| Compound | Space group | System | Theory | Remark | Result |
|---|---|---|---|---|---|
| TcNa4O5 | No. 79 | - | vdW-DF3-opt1 | - | electronic density of states near the Fermi level (within about 0.4 eV) 0.447 states/eV per atom |
| W3NbSSe7 | No. 6 | - | DFT-HSE06 | - | electronic density of states near the Fermi level (within about 0.4 eV) 0.273 states/eV per atom |
| RhNb | No. 123 | Mo_{Rh} center, substituted fraction x = 1/16 | DFT-r2SCAN | - | electronic density of states near the Fermi level (within about 0.4 eV) 0.842 states/eV per atom |
| corundum-type V2O3 | - | Mo_{V} center, substituted fraction x = 1/16 | DFT-PBEsol | - | electronic density of states near the Fermi level (within about 0.4 eV) 0.521 states/eV per atom; spin polarisation near the Fermi level 19.58 %; net spin magnetisation per cell 15.87 Bohr magnetons; highest spin moment of any atom 1.115 Bohr magnetons |
| Ca5Sr3 | No. 65 | Na_{Ca} center (site 2 of 3), substituted fraction x = 1/20 | DFT-HSE06 | - | electronic density of states near the Fermi level (within about 0.4 eV) 0.933 states/eV per atom |
| Cr3Si-type SnMo3 | - | W_{Sn} center, substituted fraction x = 1/8 | LDA (VWN) | - | electronic density of states near the Fermi level (within about 0.4 eV) 0.677 states/eV per atom |
| Ru3WSi2 | No. 123 | - | rev-vdW-DF2 | - | electronic density of states near the Fermi level (within about 0.4 eV) 0.456 states/eV per atom |
| Pt2B | No. 194 | Sb_{Pt} center, substituted fraction x = 1/16 | DFT-HSE06 | - | electronic density of states near the Fermi level (within about 0.4 eV) 0.267 states/eV per atom |
| BaPtBi | P-6m2 | K substituting for Ba, 1 in 8 | DFT-r2SCAN | - | electronic density of states near the Fermi level (within about 0.4 eV) 0.628 states/eV per atom |
| ZnRhCa | No. 12 | Cd_{Zn} center, substituted fraction x = 1/12 | rev-vdW-DF2 | - | electronic density of states near the Fermi level (within about 0.4 eV) 0.607 states/eV per atom |
| CuCo2Ru | No. 160 | - | DFT-r2SCAN | - | electronic density of states near the Fermi level (within about 0.4 eV) 0.862 states/eV per atom; spin polarisation near the Fermi level -23.79 %; highest spin moment of any atom 2.019 Bohr magnetons |
| Y8As4PSe3 | R-3m | neutral As vacancy (site 2 of 2), 32-atom cell | r²SCAN+SOC | - | electronic density of states near the Fermi level (within about 0.4 eV) 0.327 states/eV per atom |
| Nb15Ta | No. 65 | Va_{Nb}[0] center (site 5 of 7), periodic cell with 32 atoms | DFT-PBEsol | - | electronic density of states near the Fermi level (within about 0.4 eV) 1.363 states/eV per atom |
| Sr2Ca3LaTe6 | C2/m | - | DFT-HSE06 | - | electronic density of states near the Fermi level (within about 0.4 eV) 0.219 states/eV per atom |
| ScMnFe2C | P4/mmm | - | OFR2 | - | electronic density of states near the Fermi level (within about 0.4 eV) 0.550 states/eV per atom; highest spin moment of any atom 2.072 Bohr magnetons |
| MgTi2Nb | P4/mmm | Zr substituting for Ti, 1 in 16 | DFT-r2SCAN | - | electronic density of states near the Fermi level (within about 0.4 eV) 1.230 states/eV per atom |
| Sr4Zn | I4/mmm | - | HISS | - | electronic density of states near the Fermi level (within about 0.4 eV) 0.904 states/eV per atom |
| GaZn3Pt4Ca2 | No. 115 | Va_{Zn}[0] center (4-fold site), periodic cell with 30 atoms | AM05 | - | electronic density of states near the Fermi level (within about 0.4 eV) 0.315 states/eV per atom |
| SnTi2 | No. 194 | Lu_{Ti} center (11-fold site), 8.33% Lu doping | HSE12s | doubtful: the average over energy may be far from the value at the Fermi level itself, and can even change the other way | electronic density of states near the Fermi level (within about 0.4 eV) 0.520 states/eV per atom |
| Pd7YSi2 | No. 139 | Va_{Si}[0] center, periodic cell with 30 atoms | r²SCAN+D3(BJ)-ATM | - | electronic density of states near the Fermi level (within about 0.4 eV) 0.274 states/eV per atom |
| TaCu3 | P4/mmm | - | DFT-r2SCAN | - | electronic density of states near the Fermi level (within about 0.4 eV) 0.568 states/eV per atom |
| Cr2WV | No. 123 | Bi_{W} center, substituted fraction x = 1/8 | OFR2 | - | electronic density of states near the Fermi level (within about 0.4 eV) 0.777 states/eV per atom |
| A15 Mo3Ge | No. 223 | Na_{Mo} center, substituted fraction x = 1/24 | DFT-PBEsol | - | electronic density of states near the Fermi level (within about 0.4 eV) 0.510 states/eV per atom |
| sudovikovite (PtSe2) | - | Sb_{Pt} center, substituted fraction x = 1/9 | r²SCAN+D3(BJ) | - | electronic density of states near the Fermi level (within about 0.4 eV) 0.253 states/eV per atom |